compound & space group & functional & result \\
\hline
AgPdF₆ & No. 2 & r2SCAN & elastic stiffness constant C45 2.7 GPa; elastic stiffness constant C46 -5.3 GPa; elastic stiffness constant C56 8.4 GPa \\
CoNb₃Te₈ & No. 187 & r2SCAN+rVV10 & number of 5p electrons per tellurium atom in filled states 4.2; centre of gravity of the occupied Te 5p states with respect to the Fermi energy -3.01 eV \\
SrCa₂Ir & No. 63 & r2SCAN & modulus of rigidity (G) 15.8 GPa; elastic modulus 39.8 GPa; negative ratio of transverse to axial strain 0.26; density 4.80 g/cm^3; bulk modulus B 22.7 GPa; universal anisotropic index 2.4 \\
ZrTeS₄ & No. 10 & r2SCAN+rVV10 & valence band DOS mass 0.46 m_e; NV (300 K) 7.9e+18 per cm³; ΔE(VB1–VB2) 0.65 eV \\
AgGaSn & No. 44 & r2SCAN & number of 5s electrons per tin atom in filled states 1.5; centre of gravity of the occupied Sn 5s states with respect to the Fermi energy -7.09 eV; number of 5p electrons per tin atom in filled states 2.5; centre of gravity of the occupied Sn 5p states with respect to the Fermi energy -3.12 eV \\
Li₂CeNdO₂Te₂ & No. 99 & r2SCAN shifted to the HSE06 gap & no(589 nm) 2.33; refractive index nc at 589 nm 2.25 \\
Ba2AlS4 & P21/m & r2SCAN+rVV10 & average QTAIM atomic volume of Ba 26.0 Å³; average QTAIM atomic volume of Al 5.2 Å³; average QTAIM atomic volume of S 32.0 Å³ \\
Rb₃Bi₂USe₆ & No. 12 & r2SCAN+rVV10 & volume per atom 31.9 A^3/atom \\
BiPdF₆ & No. 225 & r2SCAN & average QTAIM atomic volume of Bi 16.8 Å³; average QTAIM atomic volume of Pd 12.6 Å³; average QTAIM atomic volume of F 16.6 Å³ \\
NaLa4AuO8 & Cmmm & r2SCAN & average electron effective mass 0.84 m_e \\
ScAg₈Zn₄ & No. 139 & r2SCAN & unscreened free-carrier plasma energy ħω_p 5.72 eV; position of the lowest plasmon resonance 7.39 eV; LSPR quality factor −ε′/ε″ (λ = 633 nm) 1.0; absorptance averaged over the solar spectrum in the opaque limit 25 %; visible light transmittance of a 10 nm film 29 %; spectral extent of optical hyperbolicity 0.00 eV \\
YNbC₂ & No. 62 & r2SCAN & g(EF) 0.26 per eV per atom \\